First-principles data

Compound & Space group & Method & V/N [Å³/atom] \\
\hline
tetragonal CaPdF4 & I4/mcm, tetragonal & r2SCAN meta-GGA & 13.4 \\
tetragonal La2CdO2Se2 & P42/nmc, tetragonal & r2SCAN meta-GGA & 22.3 \\
orthorhombic EuCo5 & Cmcm, orthorhombic & r2SCAN meta-GGA & 15.0 \\
rhombohedral RbAg6Cl12 & R-3, rhombohedral & r²SCAN+rVV10 & 24.1 \\
rhombohedral BaSrCdMoO6 & R-3, rhombohedral & r²SCAN+rVV10 & 13.9 \\
monoclinic KVN2 & C2/c, monoclinic & r²SCAN+rVV10 & 18.5 \\
Ti3TaAl2 & P-6m2 & r2SCAN meta-GGA & 16.6 \\
In3Bi & Pm-3m & r²SCAN+rVV10 & 27.7 \\
monoclinic Na2BiCu4O8 & P21/m, monoclinic & r2SCAN meta-GGA & 12.4 \\
rhombohedral Ag21Cd3Si7BO32 & R3, rhombohedral & r2SCAN meta-GGA & 13.0 \\
orthorhombic ZrSF2 & Pmma, orthorhombic & r2SCAN meta-GGA & 17.5 \\
monoclinic Ir3O7 & C2/c, monoclinic & r2SCAN meta-GGA & 10.6 \\